crystal & system & theory & remark & highest occupied electronic level measured from that of the polar Pca2_1 structure, with energies lined up at the anions [eV] & ΔE_CBM vs polar Pca21 phase (anion alignment) [eV] \\
\hline
magnesium and niobium co-doped ZrO2, monoclinic P21/c polymorph, 6.25% and 12.5% of cation sites respectively & stress-free, one quasi-random Zr26Nb4Mg2O64 cell & HSE06 on r²SCAN+rVV10 geometries & not checked against measurements & -0.16 & -0.01 \\